intermetallic In2Bi (P63/mmc), neutral In vacancy (V_In) (11-fold site), In-rich environment, 36 atoms per supercell / RPBE (remark: doubtful: it includes the strain energy of another functional's geometry) / defect formation energy: -0.2 eV
indium gallium nitride (InGaN2) (P3m1), neutral N vacancy (V_N) (site 2 of 6), 36-atom supercell, elemental reference states / MACE-MPA-0 (machine-learned potential) / defect formation energy: 1.2 eV
vanadium cobalt nickel silicide (V2CoNiSi2) (P-4m2), neutral antisite Si on the Ni sublattice (Si_Ni), 24-atom supercell, elemental reference states / SevenNet-0 (machine-learned potential) / defect formation energy: 0.8 eV
scandium gallium aluminum nitride (ScGaAlN3) (P3m1), neutral Al vacancy (V_Al) (site 2 of 2), 36-atom supercell, elemental reference states / PW91 (remark: doubtful: it includes the strain energy of another functional's geometry) / defect formation energy: 7.8 eV
intermetallic Ti4Nb3Al9 (P4/mmm), neutral Nb vacancy (V_Nb) (site 2 of 2), 32-atom supercell, elemental reference states / LDA (remark: doubtful: it includes the strain energy of another functional's geometry) / defect formation energy: 2.0 eV
W4S5Se3 (P3m1), neutral W interstitial, 36-atom cell, from the pure elements / PBE+D3(BJ) / defect formation energy: 3.3 eV
alpha-Ga4GeO8 (C2/m), neutral O vacancy (next to 1 Ga and 2 Ge), 26-atom cell, from the pure elements / PBE (remark: doubtful: it includes the strain energy of another functional's geometry) / defect formation energy: 3.6 eV
strontium aluminum germanide (SrAlGe) (P-6m2), neutral antisite Al on the Ge sublattice (Al_Ge), 24-atom supercell, elemental reference states / PBEsol / defect formation energy: 0.8 eV
D019 YAl3 (P63/mmc), neutral Y vacancy (V_Y), Al-rich environment, 24 atoms per supercell / LAK (remark: doubtful: it includes the strain energy of another functional's geometry) / defect formation energy: 1.7 eV
silver indium gallium selenide (Ag2InGaSe4) (I-4), neutral Se vacancy (V_Se), 32-atom supercell, elemental reference states / PBE+D3 (remark: doubtful: it includes the strain energy of another functional's geometry) / defect formation energy: 2.1 eV
InGa4Al3Sb6As2 (Pm), neutral Al vacancy (V_Al) (next to 2 As and 2 Sb), 32-atom supercell, elemental reference states / LDA (remark: doubtful: it includes the strain energy of another functional's geometry) / defect formation energy: 2.6 eV
Al4TeSeS2 (P3m1), neutral Al vacancy (V_Al) (site 4 of 4), 32-atom supercell, elemental reference states / PBE+D3(BJ) / defect formation energy: 0.6 eV